Computed values

Pd in place of one Mo atom 4.6 Å below the Mo/Si-terminated tetragonal MoSi2(110) surface by rev-vdW-DF2 (remark: this method missed its lab check on pure metals) => substitution energy E_sub (Pd on the Mo site, elemental solid reference states) 1.99 eV
one Zr atom filling a single Ti vacancy 3.1 Å beneath the Si/Ti-terminated (210) facet of TiSi, axes b < c < a by r2SCAN+rVV10 on rescaled rev-vdW-DF2 geometries (remark: the same calculation in rev-vdW-DF2 missed its lab check on pure metals) => substitution energy E_sub (Zr on the Ti site, elemental solid reference states) -0.13 eV, E_seg (vs. equivalent site 5.1 Å deep, negative when this site is preferred) -0.10 eV
In-doped Ru(101̄1) (one substitutional dopant, site 0.3 Å below the surface) by rev-vdW-DF2 (remark: this method missed its lab check on pure metals) => energy change on replacing one ruthenium atom with indium drawn from gaseous InH₃ less 3/2 H₂, the removed atom going to solid ruthenium -3.23 eV, E_seg (vs. equivalent site 4.4 Å deep, negative when this site is preferred) -2.22 eV
Zn in place of one Si atom 0.3 Å below the Si-terminated C49-TiSi2(021) surface, axes a < c < b by RPBE on rescaled rev-vdW-DF2 geometries (remark: the same calculation in rev-vdW-DF2 missed its lab check on pure metals; the real surface would probably be partly covered by its own adatoms) => substitution energy E_sub (Zn on the Si site, elemental solid reference states) 0.35 eV, E_seg (vs. equivalent site 5.1 Å deep, negative when this site is preferred) -0.19 eV
N-terminated ε-TaN(101̄1) with Ga in place of one N atom 2.4 Å below the surface by BEEF-vdW on rescaled rev-vdW-DF2 geometries (remark: the same calculation in rev-vdW-DF2 missed its lab check on pure metals) => Ga-for-N substitution energy relative to gas-phase GaH₃ less 3/2 H₂ (Ga source) and gas-phase NH₃ less 3/2 H₂ (N sink) 4.80 eV, E_seg (vs. equivalent site 4.8 Å deep, negative when this site is preferred) -0.82 eV
Pd-doped Mo(100) (one substitutional dopant, site 3.0 Å below the surface) by rev-vdW-DF2 (remark: this method missed its lab check on pure metals) => substitution energy E_sub (Pd on the Mo site, elemental solid reference states) 0.92 eV, E_seg (vs. equivalent site 4.6 Å deep, negative when this site is preferred) 0.14 eV